crystal, space group, system, theory, remark, energy of substitution [eV]
ZrV4Mo, F-43m, "substitutional Cr impurity at the vanadium site (Cr_V), 1 in 16", DFT (PBEsol), -, -0.22
Mn3FeAl4, P4/mmm, "Ni substituting for Fe, 1 in 4", MACE-MPA-0 (machine-learned potential), -, -0.72
calcium metagermanate perovskite, Pnma, "substitutional Sr impurity at the Ca site (SrCa), 1 in 8", r2SCAN meta-GGA, -, 0.44
arsenic telluride (As2Te3), P-1, "substitutional P impurity at the As site (PAs) (3-fold site), 1 in 20", HSE06+D3(BJ), doubtful: it includes the strain energy of another functional's geometry, 0.38
Rb2NiAs2, C2/c, "substitutional Au impurity at the Ni site (AuNi), 1 in 6", DFT (PBEsol), -, 0.45
Ta2WSnS8, P1, "substitutional N impurity at the S site (NS) (site 4 of 8), 1 in 16", SOGGA11, doubtful: it includes the strain energy of another functional's geometry, 0.36
Zr2TiGeO8, I-4, "substitutional Ga impurity at the Ge site (GaGe), 1 in 4", r2SCAN meta-GGA, -, 1.84
BaBiBS4, P-1, "substitutional In impurity at the B site (InB), 1 in 6", DFT (PBEsol), -, 1.03